Calculated properties

Compound	Space group	Theory	Remark	Result
La2Ni4GaAl	P-3m1	r²SCAN	-	magnitude of the Ga quadrupole coupling constant 47.8 MHz; highest-frequency Ga NQR line 23.9 MHz; principal EFG component Vzz at the Al site 3.76 ×10²¹ V/m²; quadrupole asymmetry parameter for aluminum 0.00; magnitude of the Al quadrupole coupling constant 13.3 MHz; highest-frequency Al NQR line 4.00 MHz
tetragonal AlMn2MgGe2	P4mm, #99	r²SCAN	metallic, and in good metals electrons carry most of the heat	bulk-to-shear modulus ratio 1.73; compressional wave velocity 5.01 km s⁻¹; transverse wave speed cT 2.86 km s⁻¹; average sound velocity 3.18 km s⁻¹; ΘD 371 K; amorphous limit of the lattice thermal conductivity 0.92 W m⁻¹ K⁻¹